Simulation summary

Q: What does r²SCAN+rVV10 with HSE06 band edges give for Au(111)/MgWO4(010) (remark: this method failed a lab check: a barrier's change between two metals on one substrate)?
A: The n-SBH is 1.76 eV and the p-SBH is 3.05 eV.

Task: estimate the r²SCAN+rVV10 with HSE06 band edges result for hexagonal NbN(10-10)/Li2Te(111), fit 2 (remark: this method failed a lab check: a barrier's change between two metals on one substrate).
Answer: n-SBH 2.87 eV and p-SBH 0.0456 eV